Calculated properties

rev-vdW-DF2 gives the elementary step MoI4* → MoI3* + I* on tetragonal MoSi2(112) (Si termination) with N(CH3)2 pre-adsorbed at 4.0 per nm² (1.24 nm² cell) (remark: this method missed its lab check on clean surfaces' barriers; the saddle has no imaginary mode on a rigid slab; the layer rearranges into a higher form than its reference, and a lower one may exist) an energy of the activated complex relative to the reactant in the gas phase of 0.33 eV.
rev-vdW-DF2 predicts that a 5-atom Sb cluster on Si(100)-(2×1), with one H on each dimer atom (lowest form found, unreacted with the surface) (remark: the same calculation in r2SCAN+rVV10 missed its lab check) has a per-atom atomisation energy of the adsorbed cluster into gas-phase atoms, leaving the clean slab of 2.39 eV.
TASK gives a Si dangling bond (backed by two Si and one Ge, a centre of the Pb family) with added O near the interface of SiO2 on fully strained Si0.75Ge0.25(001) (a_∥ = a_Si) (0.9 Å into the Si0.75Ge0.25 from interface 1) (remark: one site in one model; one charge is only metastable; a lower structure may be missing; the passivant also bonds to other atoms; includes a wider rearrangement of the stack; its rebonding leaves an atom further out short of a bond; the same calculation in HSE06 missed its lab check) an E_t − E_v (+1/0), Si0.75Ge0.25 of -0.28 eV.
PBEsol on HSE06 geometries predicts that the complex formed by a silicon-on-gallium substitution and a calcium-on-gallium substitution in GaN (charge +1, spin 1/2, about C1 symmetry, nucleus: N with 3 Ga at 1.96 to 1.98 Å and 1 Ca at 2.26 Å, with the most spin) has an isotropic part of the nitrogen-14 hyperfine tensor of 13.3 MHz, a ¹⁴N anisotropic hyperfine constant b (A∥ = a + 2b) of 18.9 MHz, a ¹⁴N nuclear quadrupole coupling constant of 0.60 MHz and a N↑ − N↓ in the atom's Voronoi cell of 0.409 electrons.
hybrid DFT (HSE06) gives an O atom (bonded to 2 Si at 1.62 Å with an angle of 138°; 3.3 Å from the defect's centre; 0.3 Å into the amorphous HfO2 from the SiO2/HfO2 interface nearest the channel's lower face) at interstitial H (charge +1; 1.2 Å into the amorphous HfO2 from the SiO2/HfO2 interface nearest the channel's lower face) in a stack of HfO2 on Si(110) with an interfacial SiO2 layer (remark: one small model of the interface) an O IAO charge (ground state) of -0.92 e.
PW6B95-D3(BJ)//ωB97X-D3(BJ) gives the reactant complex of the gas-phase ligand exchange TaH(CH3O)4 + BH3 → TaH2(CH3O)3 + BH2OCH3 (singlet) (remark: not checked against measurements) an enthalpy relative to the separated reactants at 298 K of -171.0 kJ mol⁻¹.
r²SCAN on HSE06 geometries predicts that the complex formed by a phosphorus-on-carbon substitution and a magnesium-on-silicon substitution in 4H-SiC (4H polytype, charge 0, spin 1/2, on the quasi-cubic site of C and the quasi-cubic site of Si, about Cs symmetry, nucleus: P with 3 Si at 2.13 to 2.15 Å and 1 Mg at 2.34 Å, part of the defect, 3.22 Å from the atom with the most spin) has a N↑ − N↓ in the atom's Voronoi cell of 0.030 electrons.
r²SCAN molecular dynamics gives one impact of a neutral 50 eV Ar atom on chlorinated monoclinic HfO2(-111), with 2.3 terminal Cl and 6.9 bridging Cl per nm² (incident along the normal, aimed at a point 0.1 Å from the highest Hf atom, on a line that passes 0.10 Å from Hf at the top and 1.27 Å from O 1.5 Å below the top, slab at 0 K, depths below the host's highest atom, negative above it) (remark: one trajectory, not a mean) a projectile kinetic energy E_k at time 0.8 fs of 50.02 eV, a projectile kinetic energy E_k at time 5 fs of 49.96 eV, a projectile kinetic energy E_k at time 9.2 fs of 49.39 eV, a projectile kinetic energy E_k at time 13.4 fs of 47.19 eV, a projectile kinetic energy E_k at time 17.8 fs of 42.30 eV and a projectile kinetic energy E_k at time 22.7 fs of 23.77 eV.